Calculated properties

a mean-field microkinetic model on optB88-vdW//rev-vdW-DF2 (worse than guessing on published processes) predicts that thermal ALD of CuAl2 on Al/Cu-terminated θ-CuAl2(101) from Cu(hfac)(vtms), then AlCl3, then H2 (doses: 10 Pa for 2 s then 100 Pa for 10 s then 100 Pa for 10 s, with 5 s purges, hfac: hexafluoroacetylacetonate, vtms: vinyltrimethylsilane, SiC5H12) (remark: this model missed its lab check; the precursor already loosens a ligand as it lands; the model has no sink for the precursor's carbon, so any that stays limits growth; saturation is unsure, as dense layers rebuild the surface; no growth of CuAl2, with solid AlF3 favoured; that may be false, as this functional puts deposition too far uphill) has a net Al growth per cycle (100 °C) of 0.00 atoms/nm² and a net Cu growth per cycle (100 °C) of 0.00 atoms/nm².